Computed values

Sc3Y3MgSe8 (space group R-3m, no. 166), neutral C at an interstitial site (C_i), calculated in a cell of 30 atoms / HISS / mean density of states in a window of roughly ±0.4 eV centred on EF: 0.237 states/eV per atom
NiIrNbMg (space group F-43m, no. 216) / HSE06 hybrid DFT / mean density of states in a window of roughly ±0.4 eV centred on EF: 0.622 states/eV per atom
Ni6PtCo2Fe3 (space group P3m1, no. 156), Ag on the Ni site (Ag_Ni) (site 2 of 6), 16.7% Ag doping / DFT (PBEsol) / mean density of states in a window of roughly ±0.4 eV centred on EF: 1.204 states/eV per atom / spin polarization near EF: -56.78 % / total spin moment per cell: 14.45 Bohr magnetons / largest on-site spin moment: 2.706 Bohr magnetons
Ga4CoBa (space group Pmma, no. 51), Cu on the Co site (Cu_Co), on 1 of 4 sublattice sites / DFT-LDA / mean density of states in a window of roughly ±0.4 eV centred on EF: 0.424 states/eV per atom
Ir3MnLa2Si4 (space group P-4m2, no. 115) / HSE06 hybrid DFT / mean density of states in a window of roughly ±0.4 eV centred on EF: 0.459 states/eV per atom / spin polarization near EF: 2.35 % / largest on-site spin moment: 4.015 Bohr magnetons
CuCo4 (space group P-6m2, no. 187) / r2SCAN meta-GGA / mean density of states in a window of roughly ±0.4 eV centred on EF: 0.793 states/eV per atom / spin polarization near EF: -66.22 % / largest on-site spin moment: 1.868 Bohr magnetons
Fe6B2Si (space group Immm), Co substituting for Fe (10-fold site), 1 in 24 / SOGGA / mean density of states in a window of roughly ±0.4 eV centred on EF: 0.914 states/eV per atom / spin polarization near EF: -32.21 % / total spin moment per cell: 40.44 Bohr magnetons / largest on-site spin moment: 2.098 Bohr magnetons
Sn2AuCu5 (space group Amm2, no. 38), As on the Sn site (As_Sn) (site 2 of 2), 12.5% As doping / r2SCAN meta-GGA / mean density of states in a window of roughly ±0.4 eV centred on EF: 0.255 states/eV per atom
Al3Pd (space group P2_1/m, no. 11) / HSE06 hybrid DFT / mean density of states in a window of roughly ±0.4 eV centred on EF: 0.212 states/eV per atom
ZnAg4Sr (space group P-6m2, no. 187), Cu on the Ag site (Cu_Ag) (8-fold site), on 1 of 24 sublattice sites / r2SCAN meta-GGA / mean density of states in a window of roughly ±0.4 eV centred on EF: 0.382 states/eV per atom
Zn2AuPt3 (space group P4/mmm, no. 123), neutral Pt vacancy (V_Pt) (next to 4 Au, 4 Pt and 4 Zn), calculated in a cell of 24 atoms / HSE06 hybrid DFT / mean density of states in a window of roughly ±0.4 eV centred on EF: 0.252 states/eV per atom
AlB3N3As (space group Pm), O substituting for N (site 3 of 3), 1 in 12 / HSE12 / mean density of states in a window of roughly ±0.4 eV centred on EF: 0.138 states/eV per atom
Ga8Cu3Ge4 (space group C2, no. 5) / optPBE-vdW / mean density of states in a window of roughly ±0.4 eV centred on EF: 0.315 states/eV per atom
Ir9Ti2Sc (space group P4/mmm, no. 123), neutral Ir vacancy (V_Ir) (site 1 of 4), calculated in a cell of 48 atoms / r2SCAN meta-GGA / mean density of states in a window of roughly ±0.4 eV centred on EF: 0.817 states/eV per atom
MoZr2Hf2C5 (space group R3m, no. 160), neutral Mo antisite on the Zr site (Mo_Zr) (site 2 of 2), calculated in a cell of 30 atoms / HSE06 hybrid DFT / mean density of states in a window of roughly ±0.4 eV centred on EF: 0.206 states/eV per atom
Hf2MoWS4Te4 (space group Cm) / r²SCAN+D3(BJ) / mean density of states in a window of roughly ±0.4 eV centred on EF: 0.365 states/eV per atom